Pt3MgCa2Si4 (P-4m2, No. 115)
functional: r²SCAN
modulus of the magnesium nuclear quadrupole coupling e²Qq/h: 0.744 MHz
highest-frequency Mg NQR line: 0.223 MHz

ReCs2I2Br4 (I4/mmm, No. 139)
functional: r²SCAN+rVV10
modulus of the rhenium nuclear quadrupole coupling e²Qq/h: 156 MHz
highest-frequency Re NQR line: 46.8 MHz
zz component of the I electric-field-gradient tensor in its principal axis system: 50.2 ×10²¹ V/m²
electric field gradient asymmetry η at the iodine nucleus: 0.00
modulus of the iodine nuclear quadrupole coupling e²Qq/h: 835 MHz
highest-frequency I NQR line: 251 MHz

ordered Cs2.5Li0.5Bi (P6_3/mmc, No. 194)
functional: r²SCAN+rVV10
modulus of the bismuth nuclear quadrupole coupling e²Qq/h: 5.08 MHz
highest-frequency Bi NQR line: 0.847 MHz

Ga5CoCa (P4/mmm, No. 123)
functional: r²SCAN
modulus of the cobalt nuclear quadrupole coupling e²Qq/h: 9.85 MHz
highest-frequency Co NQR line: 2.11 MHz

Au3Cu2Ba (P6/mmm, No. 191)
functional: r²SCAN
modulus of the copper nuclear quadrupole coupling e²Qq/h: 13.5 MHz
highest-frequency Cu NQR line: 6.73 MHz

CrTaB2 (Amm2, No. 38)
functional: r²SCAN
modulus of the chromium nuclear quadrupole coupling e²Qq/h: 8.51 MHz
highest-frequency Cr NQR line: 4.42 MHz

Pd4BaSi2 (P4_2/mnm, No. 136)
functional: r²SCAN
modulus of the palladium nuclear quadrupole coupling e²Qq/h: 64.3 MHz
highest-frequency Pd NQR line: 18.0 MHz
zz component of the Si electric-field-gradient tensor in its principal axis system: 1.68 ×10²¹ V/m²
electric field gradient asymmetry η at the silicon nucleus: 0.53

SrBiC2O6 (C2/c, No. 15)
functional: r²SCAN
modulus of the bismuth nuclear quadrupole coupling e²Qq/h: 1466 MHz
highest-frequency Bi NQR line: 244 MHz
zz component of the C electric-field-gradient tensor in its principal axis system: 3.81 ×10²¹ V/m²
electric field gradient asymmetry η at the carbon nucleus: 0.21

AlCu2GeS4 (I-42m, No. 121)
functional: r²SCAN
modulus of the aluminum nuclear quadrupole coupling e²Qq/h: 1.40 MHz
highest-frequency Al NQR line: 0.420 MHz
zz component of the Ge electric-field-gradient tensor in its principal axis system: 2.62 ×10²¹ V/m²
electric field gradient asymmetry η at the germanium nucleus: 0.00
modulus of the germanium nuclear quadrupole coupling e²Qq/h: 12.4 MHz
highest-frequency Ge NQR line: 2.07 MHz

Cu2Rh5Cr (I4/mmm, No. 139)
functional: r²SCAN
modulus of the copper nuclear quadrupole coupling e²Qq/h: 0.645 MHz
highest-frequency Cu NQR line: 0.322 MHz

TaCsSe3 (P6_3mc, No. 186)
functional: r²SCAN+rVV10
modulus of the tantalum nuclear quadrupole coupling e²Qq/h: 533 MHz
highest-frequency Ta NQR line: 114 MHz
zz component of the Se electric-field-gradient tensor in its principal axis system: 14.6 ×10²¹ V/m²
electric field gradient asymmetry η at the selenium nucleus: 0.68

Ir3Zr2Mg2 (R-3m, No. 166)
functional: r²SCAN
modulus of the zirconium nuclear quadrupole coupling e²Qq/h: 37.7 MHz
highest-frequency Zr NQR line: 11.3 MHz

InCdNaCl6 (P-31c, No. 163)
functional: r²SCAN+rVV10
modulus of the chlorine nuclear quadrupole coupling e²Qq/h: 21.3 MHz
highest-frequency Cl NQR line: 11.5 MHz

Ca2Rb2CsBr7 (I4/mmm, No. 139)
functional: r²SCAN+rVV10
modulus of the rubidium nuclear quadrupole coupling e²Qq/h: 7.00 MHz
highest-frequency Rb NQR line: 3.50 MHz
zz component of the Ca electric-field-gradient tensor in its principal axis system: -0.44 ×10²¹ V/m²
electric field gradient asymmetry η at the calcium nucleus: 0.00
modulus of the calcium nuclear quadrupole coupling e²Qq/h: 0.429 MHz
highest-frequency Ca NQR line: 0.092 MHz

NbSrF7 (P2_1/m, No. 11)
functional: r²SCAN
modulus of the niobium nuclear quadrupole coupling e²Qq/h: 26.6 MHz
highest-frequency Nb NQR line: 4.41 MHz

Ga2Au6Mn (C2/c, No. 15)
functional: r²SCAN
modulus of the gallium nuclear quadrupole coupling e²Qq/h: 19.2 MHz
highest-frequency Ga NQR line: 9.70 MHz

CdSnSbP (I212121)
functional: r²SCAN+rVV10
modulus of the antimony nuclear quadrupole coupling e²Qq/h: 334 MHz
highest-frequency Sb NQR line: 92.5 MHz
zz component of the P electric-field-gradient tensor in its principal axis system: -6.38 ×10²¹ V/m²
electric field gradient asymmetry η at the phosphorus nucleus: 0.63

C32H36N2O4S2 (P-1)
functional: r²SCAN+rVV10
modulus of the sulfur nuclear quadrupole coupling e²Qq/h: 26.0 MHz
highest-frequency S NQR line: 13.6 MHz

InBiS3 (Ama2, No. 40)
functional: r²SCAN+rVV10
modulus of the indium nuclear quadrupole coupling e²Qq/h: 179 MHz
highest-frequency In NQR line: 29.6 MHz

SmCsGeS4 (P2_12_12_1, No. 19)
functional: r²SCAN+rVV10
modulus of the germanium nuclear quadrupole coupling e²Qq/h: 13.9 MHz
highest-frequency Ge NQR line: 2.22 MHz

GaPd6La2 (R-3m, No. 166)
functional: r²SCAN
modulus of the palladium nuclear quadrupole coupling e²Qq/h: 168 MHz
highest-frequency Pd NQR line: 45.5 MHz
zz component of the Ga electric-field-gradient tensor in its principal axis system: -6.95 ×10²¹ V/m²
electric field gradient asymmetry η at the gallium nucleus: 0.00
modulus of the gallium nuclear quadrupole coupling e²Qq/h: 28.7 MHz
highest-frequency Ga NQR line: 14.4 MHz

Sr2AuZnN (P21/m)
functional: r²SCAN
modulus of the nitrogen nuclear quadrupole coupling e²Qq/h: 1.10 MHz
highest-frequency N NQR line: 0.854 MHz

KCuCrCl6 (C2)
functional: r²SCAN+U+rVV10
modulus of the copper nuclear quadrupole coupling e²Qq/h: 99.3 MHz
highest-frequency Cu NQR line: 49.6 MHz
zz component of the Cr electric-field-gradient tensor in its principal axis system: 1.66 ×10²¹ V/m²
electric field gradient asymmetry η at the chromium nucleus: 0.02
modulus of the chromium nuclear quadrupole coupling e²Qq/h: 6.03 MHz
highest-frequency Cr NQR line: 3.02 MHz

TiNF (Pmmn, No. 59)
functional: r²SCAN+rVV10
modulus of the nitrogen nuclear quadrupole coupling e²Qq/h: 0.200 MHz
highest-frequency N NQR line: 0.156 MHz
zz component of the F electric-field-gradient tensor in its principal axis system: -3.99 ×10²¹ V/m²
electric field gradient asymmetry η at the fluorine nucleus: 0.93